DFT results

[AM05] TiPdSi2(010) surface (Pmc2_1, no. 26), film 4.8 angstroms in thickness (remark: doubtful: it includes the strain energy of another functional's geometry): surface energy = 1.5 J/m2
[DFT-PBEsol] SnGeO4 (Pmn21), (100) surface, 6.1 Å film: surface energy = 1.4 J/m2
[DFT-r2SCAN] hexagonal WO3 (P6/mmm), (11-20) surface, 5.0 Å film: surface energy = 2.1 J/m2
[PW91] wurtzite AlN(10-10) surface, film 5.4 angstroms in thickness (remark: doubtful: it includes the strain energy of another functional's geometry): surface energy = 2.0 J/m2
[SevenNet-0 (machine-learned potential)] Ru2CoAl3(100) surface (Cmmm, no. 65), film 8.3 angstroms in thickness: surface energy = 2.3 J/m2
[SevenNet-0 (machine-learned potential)] LaSbTe (P4/nmm), (001) surface, 9.4 Å film: surface energy = 0.2 J/m2
[DFT-PBEsol] fct FePt(110) surface, film 5.7 angstroms in thickness: surface energy = 2.5 J/m2
[PET-OMat-S (machine-learned potential)] CaCoNiAs2 (I-4m2), (100) surface, 8.0 Å film: surface energy = 0.8 J/m2
[DFT-PBEsol] NiTeSe (P3m1), (11-20) surface, 5.6 Å film: surface energy = 0.8 J/m2
[DFT-PBE] YOCl (P4/nmm), (101) surface, 6.6 Å film (remark: doubtful: it includes the strain energy of another functional's geometry): surface energy = 0.5 J/m2
[PET-OMat-S (machine-learned potential)] Ni2GeSi(100) surface (P2_1, no. 4), film 9.3 angstroms in thickness: surface energy = 0.6 J/m2
[DFT-PBE] TiTaAlC(11-20) surface (P6_3mc, no. 186), film 6.1 angstroms in thickness: surface energy = 2.7 J/m2
[DFT-PBEsol] L12 ScIn3(111) surface, film 5.1 angstroms in thickness: surface energy = 0.8 J/m2
[DFT-PBE] LiPd2Cu(110) surface (Fm-3m, no. 225), film 8.5 angstroms in thickness: surface energy = 1.2 J/m2
[CHGNet 0.3.0 (machine-learned potential)] NiPt (C2/m), (100) surface, 17.4 Å film: surface energy = 1.2 J/m2
[vdW-DF-C09] ReCoP(010) surface (Pnma, no. 62), film 7.6 angstroms in thickness (remark: doubtful: it includes the strain energy of another functional's geometry): surface energy = 2.9 J/m2
[DFT (LDA)] Ga2Al2GeO8(001) surface (C2/m, no. 12), film 15.2 angstroms in thickness (remark: doubtful: it includes the strain energy of another functional's geometry): surface energy = 2.0 J/m2
[PET-MAD-S 1.6 (machine-learned potential)] InGa3As2Sb2(11-20) surface (P3m1, no. 156), film 8.6 angstroms in thickness: surface energy = 0.4 J/m2
[MACE-MPA-0 (machine-learned potential)] Nb2CrMnP2(100) surface (Pmn2_1, no. 31), film 3.5 angstroms in thickness: surface energy = 2.2 J/m2
[PW91] alpha-quartz SiO2(0001) surface (P3_121, no. 152), film 10.9 angstroms in thickness (remark: doubtful: it includes the strain energy of another functional's geometry): surface energy = 2.3 J/m2; vs experiment: SiO2 (quartz, P3121): mean surface energy 0.78 J/m² (powder)
[WC] Pt(001) surface (Fm-3m, no. 225), film 9.9 angstroms in thickness (remark: doubtful: it includes the strain energy of another functional's geometry): surface energy = 2.2 J/m2; vs experiment: Pt (Fm-3m): mean surface energy 2.28 J/m² (polycrystal)
[PW91] M'-type YTaO4(010) surface, film 5.4 angstroms in thickness: surface energy = 0.6 J/m2
[r²SCAN+D4] thorite (ThSiO4), (100) surface plane, film 10.7 angstroms in thickness: surface energy = 1.0 J/m2
[PET-OMat-S (machine-learned potential)] sphalerite ZnSe(110) surface, film 4.1 angstroms in thickness: surface energy = 0.2 J/m2; vs experiment: surface energy 0.6 J/m² ((110) face, fracture energy, fracture experiments)